PBEsol+SOC gives Ni<sub>3</sub>CeB<sub>2</sub> (space group P6/mmm) an average DOS within approximately ±0.2 eV of the Fermi level of 1.429 states/eV per atom.

WC gives AuAg (space group R-3m) an average DOS within approximately ±0.2 eV of the Fermi level of 0.278 states/eV per atom, a mean Fermi speed of 13.25 10⁵ m/s and a total-energy difference E − E_I41/amd of 12.12 meV atom⁻¹.

PBEsol gives Hg<sub>3</sub>MgSr<sub>2</sub> (space group Cm) an average DOS within approximately ±0.2 eV of the Fermi level of 0.683 states/eV per atom.

PBEsol predicts that Ni<sub>2</sub>Nb (space group Fd-3m) has an average DOS within approximately ±0.2 eV of the Fermi level of 1.680 states/eV per atom, a polycrystalline shear modulus in the Voigt-Reuss-Hill approximation of 98.06 GPa, an isotropic Young's modulus in the Voigt–Reuss–Hill (VRH) scheme of 257.9 GPa, a C11 of 333.8 GPa, a C12 of 181.9 GPa and a C44 of 116.3 GPa.

LDA gives TiRhCoTl (space group F-43m) an average DOS within approximately ±0.2 eV of the Fermi level of 0.755 states/eV per atom, a mean Fermi speed of 2.585 10⁵ m/s, a spin polarisation of the electronic states near the Fermi level of 25.45 % and a largest single-site spin moment (m<sub>max</sub>) of 0.749 μ_B.

OFR2 predicts that Pt<sub>3</sub>Li (space group Pm-3m) has an average DOS within approximately ±0.2 eV of the Fermi level of 0.562 states/eV per atom.

LDA gives MnP-type MoAs (space group Pnma) (under biaxial strain of -1% in the (001) plane) an average DOS within approximately ±0.2 eV of the Fermi level of 0.594 states/eV per atom.

AM05 gives A15 AuV<sub>3</sub> (under uniaxial strain of +0.5% in the [001] direction) an average DOS within approximately ±0.2 eV of the Fermi level of 1.804 states/eV per atom.

MS2 predicts that Al<sub>5</sub>Rh (space group P4/mmm) has an average DOS within approximately ±0.2 eV of the Fermi level of 0.333 states/eV per atom.

r2SCAN+rVV10 gives TiTeSe2 (space group Pm) (remark: doubtful: the average over energy may be far from the value at the Fermi level itself, and can even change the other way) an average DOS within approximately ±0.2 eV of the Fermi level of 0.167 states/eV per atom.

PBEsol gives V3Ag (space group Pm-3m) an average DOS within approximately ±0.2 eV of the Fermi level of 1.640 states/eV per atom and a mean Fermi speed of 2.423 10⁵ m/s.

MN12-L gives TaW2BC (space group Pmc21) an average DOS within approximately ±0.2 eV of the Fermi level of 0.452 states/eV per atom.

v2-sregTM gives Cd<sub>4</sub>Y (space group P2<sub>1</sub>/m) (at the lattice parameters of YGa<sub>4</sub>) (remark: doubtful: a control may not isolate what it is meant to, or may not be quite as described) an average DOS within approximately ±0.2 eV of the Fermi level of 0.619 states/eV per atom.

r2SCAN gives Ta5VCr2 (space group I4/mmm) (+3% biaxial strain in the (110) plane) an average DOS within approximately ±0.2 eV of the Fermi level of 1.179 states/eV per atom, an elastic strain energy of 21.15 meV atom⁻¹ and a mean biaxial stress (tension positive) of 7.877 GPa.

rSCAN gives Au<sub>4</sub>AgBa<sub>2</sub>Sb<sub>3</sub> (space group P-4m2) (under uniaxial strain of +2.25% in the [110] direction) an average DOS within approximately ±0.2 eV of the Fermi level of 0.269 states/eV per atom.

v2-sregTM gives BaMgCu2P2 (space group P-3m1) (+3% biaxial strain in the (10-10) plane) an average DOS within approximately ±0.2 eV of the Fermi level of 0.142 states/eV per atom.